Computed values

Compound	System	Theory	Remark	Result
cleavage of hydrogen from surface-bound AlH3I, with AlH2I and H both staying adsorbed, on Al3Ti(110) terminated by aluminum	-	optB88-vdW//rev-vdW-DF2	this method puts whole depositions too far uphill	energy change of the surface reaction, each species adsorbed on its own -0.10 eV
amorphous organosilicate dielectric (SiCOH) averaging 0.67 methyl groups per silicon atom (simulated as Si27C18O45H54)	reaction Si-O + HBr → Si-Br + H-O of one molecule with one Si-O bond, one bond chosen as representative, 1.62 Å long, coordination 4 O at the attacked Si and 2 Si at the leaving O, angle at that O 139°	r²SCAN+rVV10	this method missed its lab check on reaction energies; the glass is a bond-switching model	E(product) − E(empty glass) − E(free molecule) 0.41 eV